DFT results

At the harmonic transition-state theory on rev-vdW-DF2 level, the reaction Si2* → 2 Si* on Si-terminated C54-TiSi2(111) (remark: this method missed its lab check on barriers; the surface itself rearranges; the saddle has no imaginary mode on a rigid slab) shows a log10 of the site-normalized backward rate constant in s⁻¹ at unit coverages, 300 °C of 11.9. At the harmonic transition-state theory on r2SCAN+rVV10//rev-vdW-DF2 level, the reaction AlH2(hfac)* → AlH2* + hfac* on Al-terminated θ-CuAl2(001) (hfac: hexafluoroacetylacetonate) (remark: the same calculation in rev-vdW-DF2 missed its lab check on barriers; the surface itself rearranges; DFT didn't follow the whole path) shows a log10 of the site-normalized backward rate constant in s⁻¹ at unit coverages, 300 °C of 5.4. At the harmonic transition-state theory on RPBE//rev-vdW-DF2 level, SiHCl3* → SiCl3* + H* on the Si-terminated (10-11) surface of hexagonal MoSi2 (remark: DFT didn't follow the whole path) shows a log10 of the site-normalized backward rate constant in s⁻¹ at unit coverages, 300 °C of 3.9 and a log10 of the probability of reaction per surface impingement from the gas at 300 °C of -11.5. At the harmonic transition-state theory on r2SCAN+rVV10//rev-vdW-DF2 level, the reaction CH3CH2OH* + F* → CH3CH2O* + HF* on Mo(110) (remark: the same calculation in rev-vdW-DF2 missed its lab check on barriers) shows a log10 of the site-normalized backward rate constant in s⁻¹ at unit coverages, 300 °C of 9.2. At the harmonic transition-state theory on optB88-vdW//rev-vdW-DF2 level, the TaI5 + AlCl2 → TaI4 + AlCl2I reaction with all species adsorbed on Al-terminated Al3Ta(110) (remark: the same calculation in rev-vdW-DF2 missed its lab check on barriers) shows a log10 of the site-normalized backward rate constant in s⁻¹ at unit coverages, 300 °C of -1.2. At the harmonic transition-state theory on rev-vdW-DF2 level, the reaction H2* → 2 H* on Ru(0001) precovered with 0.6 cymene per nm² (1.59 nm² cell, cymene: p-cymene) (remark: this method missed its lab check on clean surfaces' barriers) shows a log10 of the site-normalized backward rate constant in s⁻¹ at unit coverages, 300 °C of 7.9 and a common logarithm of the reaction probability per surface collision from the gas phase at 300 °C, layer blocking not included of 0.0. At the harmonic transition-state theory on optB88-vdW//rev-vdW-DF2 level, the decomposition of adsorbed MoO(HCl)(NH)Cl2 to adsorbed MoO(NH)Cl2 and HCl over the Mo/N-terminated (001) surface of β-Mo2N (remark: the same calculation in rev-vdW-DF2 missed its lab check on barriers; a lower minimum than the products' lies just after the saddle; only an estimate, as no saddle converged) shows a log10 of the site-normalized backward rate constant in s⁻¹ at unit coverages, 300 °C of 9.8. At the harmonic transition-state theory on r2SCAN+rVV10//rev-vdW-DF2 level, the reaction Ti(CH3)2* + H* → Ti(CH3)* + CH4* on N/Ti-terminated TiN(100) (remark: the same calculation in rev-vdW-DF2 missed its lab check on barriers; only an estimate, as no saddle converged) shows a log10 of the site-normalized backward rate constant in s⁻¹ at unit coverages, 300 °C of 12.2.